First-principles data

Formula, Case, Method, Remark, Result
bare W(110), "reaction HfCp(OMe)3 → C8H13HfO3* + H* (by C-H scission; HfCp(OMe)3 = (cyclopentadienyl)trimethoxohafnium) at a full inhibitor layer of bis(dimethylamino)dimethylsilane (bound by SiMe2(NMe2)2 → SiC4H12N* + C2H6N*; 1.3 per nm²), 1.48 nm² cell", r2SCAN+rVV10, -, reacting C-H distance at the transition state 1.57 Å; reacting H-W distance at the transition state 1.81 Å; reacting C-W distance at the transition state 2.42 Å
CNH(ads) → NH(ads) + C(ads) on mixed-terminated (Al/Ir) IrAl(110), -, harmonic transition-state theory on optB88-vdW//rev-vdW-DF2, the same calculation in rev-vdW-DF2 missed its lab check on barriers, "log10 of the forward rate constant in s⁻¹ (200 °C) -9.8; log10 of the forward rate constant in s⁻¹ (300 °C) -6.1; log10 of the forward rate constant in s⁻¹ (400 °C) -3.5; log10 of the backward rate constant in s⁻¹ (300 °C, per site at unit coverages) 2.2"
bare Cu(111), "reaction [CH2O3S]H* + RuO4 → [CH2O3S]ORuO2(OH)* at a full inhibitor layer of methanesulfonic acid (bound by MeSO3H → CH3SO3* + ½ H2; 5.4 per nm²), 1.48 nm² cell", optB88-vdW//r2SCAN+rVV10, not checked against measurements; an unconfirmed saddle; the reference layer relaxed to a lower form, transition-state energy (relative to the separated reactants) 0.80 eV
diamond cubic Si, "defect pair of a substitutional B atom and a C interstitial defect, charge 0, spin 1/2, about C2v symmetry, nucleus: Si with 4 Si at 2.34 to 2.36 Å, 3.37 Å from the atom with the most spin, mean of 4 alike", r2SCAN on HSE06 geometries, the isotropic part lacks core polarization, isotropic ²⁹Si hyperfine coupling a -31.4 MHz; axial ²⁹Si hyperfine coupling b (A∥ = a + 2b) -3.05 MHz
gas-phase reaction Ta(NtBu)(NEtMe)3 → Ta(NtBu)(NEtMe)2 + NEtMe, -, ωB97M(2)//PBE0-D3(BJ), not checked against measurements, bond dissociation enthalpy at 298 K 389.9 kJ/mol
"missing O atom with N added, near the boundary of amorphous SiO₂ on amorphous InGaZnO₄", "depth in a-InGaZnO₄ = 3.3 Å, relative to interface 1", r²SCAN, one site in one model; shallow levels aren't counted; the passivant doesn't stay bonded at the defect; includes a wider rearrangement of the stack; its depth differs with its charge, stable charge with the Fermi level at the VBM of amorphous InGaZnO4 4 e; stable charge with the Fermi level at the CBM of amorphous InGaZnO4 -1 e
"Si₀.₅Ge₀.₅(100)-p(2×2) (bare surface, buckled dimers)", "Si2H6 adsorbed, 1.22 nm² surface unit cell", HSE06-D3(BJ)//r2SCAN+rVV10, not checked against measurements; one random arrangement of the alloy, molecular adsorption energy (negative if bound) -0.82 eV
Si substituting for Al at the metastable form of the coincidence interface of RuAl(110) with O-terminated α-quartz SiO2(0001), "one impurity atom per 1.26 nm², near-coincidence match of 10:6 surface cells, in-plane rotation 0°, misfit accommodated by straining SiO₂ 1.1% and -1%", RPBE, "the same calculation in r2SCAN missed its lab check; an idealized interface, with no sites tried inside the SiO2; the partner has distorted; the clean interface may be only metastable; the host has moments that may be an artifact; the interface was relaxed in a higher electronic state; the conductor would break within itself first; the fracture surfaces are metastable; the bare oxygen-rich face may have a lower form", Rice-Wang change in the work of separation per solute atom (negative if embrittling) (solute on the RuAl fracture surface) 0.15 eV
amorphous In-Ga oxide (In:Ga = 1:2), "O atom (bonded to 1 In and 2 Ga; 3.13 Å from the defect) at an O vacancy (charge 0; the missing O was bonded to 1 In and 2 Ga; nearest metals Ga at 1.4 Å, Ga at 2.0 Å, In at 2.1 Å, Ga at 3.4 Å and Ga at 3.4 Å)", r²SCAN, such values missed their lab check; a learned potential made the glass, quadrupole coupling C_Q of ¹⁷O 5.83 MHz; field-gradient asymmetry η 0.12
amorphous InGaZnO4 of low density (4.75 g/cm³), "In atom (with a share of the trapped electrons; neighbours O at 2.17 and 2.22 Å; nearest metal Zn at 3.21 Å; 3.54 Å from the defect) at interstitial H (charge -1; as a hydroxyl; nearest metals Ga at 2.4 Å, Ga at 2.5 Å, Zn at 2.5 Å, Zn at 3.2 Å and In at 3.4 Å)", r2SCAN ΔSCF, "not checked against measurements; a learned potential made the glass; metals trap two of the electrons, and in HSE06 such forms are almost never as stable as charge +1; includes a lasting rearrangement of the glass; without the cell's charged background, about 0.2 eV higher per unit of positive charge", core-level In 3d binding-energy shift (relative to its element's mean in the defect-free film) -0.57 eV
4H-SiC, "defect pair of a F interstitial defect and an O interstitial defect, 4H polytype, charge 0, spin 1/2, about Cs symmetry, nucleus: Si with 1 O at 1.76 Å and 4 C at 1.83 to 2.22 Å, 2.22 Å from the atom with the most spin", PBEsol on HSE06 geometries, this charge is never the stable one, net spin on the atom (in its Voronoi cell) 0.029 electrons
non-crystalline Si₃N₄ with 4.3 surface NH₂ and 4.3 surface NH per square nanometer, "reaction [C2H3O2]* + Hf(MeCp)2Me(OMe) → Me* + [C2H3O2]Hf(MeCp)2(OMe) (Hf(MeCp)2Me(OMe) = methoxo(methyl)bis(methylcyclopentadienyl)hafnium) at a full inhibitor layer of acetic acid (bound by AcOH + NH2* → C2H3O2* + NH3; 4.3 per nm²), less one molecule per cell,, 1.16 nm² surface unit cell", ωB97M-V//r2SCAN+rVV10, not checked against measurements; its edge-sharing tetrahedra may be unusually reactive; one patch of a glass that a learned potential made; the slab has a lower form, reaction energy (from the separated reactants to the adsorbed products) -1.54 eV; reaction energy (from the separated reactants to the separated products) -0.59 eV
"Ir(111), with a quarter layer of O in fcc hollows (2×2)", "surface Ir atom (bonded to 9 Ir, and to O of the adsorbate; 1.2 Å below the adsorbate-free surface's top heavy atom) beside intact adsorbed MeOH, coverage 0.98 per nm²", r2SCAN ΔSCF on r2SCAN+rVV10 geometries, -, "core-level Ir 4f7/2 binding energy (from the Fermi level, calibrated to one measured line) 60.47 eV; core-level Ir 4f7/2 binding-energy shift (relative to the substrate's own line) -0.34 eV; initial-state part of the Ir 4f7/2 shift (relative to the substrate's own line) -0.36 eV; final-state (screening) part of the Ir 4f7/2 shift (relative to the substrate's own line) 0.02 eV"
"In-Ga-Zn oxide (amorphous, 10:1:1 metal atomic ratio)", "O atom (bonded to 4 In; 3.87 Å from the defect) at an O vacancy holding two H (charge +2; as one H on metal and a hydroxyl; the missing O was bonded to 3 In and 1 Zn; nearest metals In at 1.9 Å, In at 2.3 Å, Zn at 2.6 Å, In at 2.8 Å and In at 3.4 Å)", LAK on r2SCAN geometries, such values missed their lab check; a learned potential made the glass, quadrupole coupling C_Q of ¹⁷O 1.87 MHz
the reaction TaNCl3* → TaNCl2* + Cl* on N-terminated ε-TaN(10-11), -, RPBE//rev-vdW-DF2, -, activation barrier from the adsorbed reactant 0.02 eV
bare Mo(110), "Cl atom (bonded to Ta) of intact adsorbed TaCl5, coverage 0.89 per nm²", PBEsol ΔSCF on r2SCAN+rVV10 geometries, "its lab check passed, but had no case like this; at best metastable, as a reacted form is lower; a charge-transfer final state, so the main line may lie higher", "core-level Cl 2p3/2 binding energy (from the Fermi level, calibrated to one measured line) 197.56 eV"